DFT results

Formula; Method; Remark; ΔE_diss(0 K) [eV]
gas-phase dissociation SiH3(vinyl)⁺ → SiH2(vinyl)⁺ + H; ωB97M-V//ωB97X-D3(BJ); not checked against measurements; 1.17
gas-phase reaction TiCl₃(O₂CH)⁻ → TiCl₃⁻ + O₂CH; ωB97M-V//ωB97X-D3(BJ); not checked against measurements; 4.71
gas-phase dissociation CaMe2⁺ → CaMe + CH3⁺; ωB97M-V//ωB97X-D3(BJ); not checked against measurements; 4.89
gas-phase dissociation TiCpBr⁻ → TiBr⁻ + Cp; ωB97M-V//ωB97X-D3(BJ); "not checked against measurements; a ground state's spin is unsure"; 3.93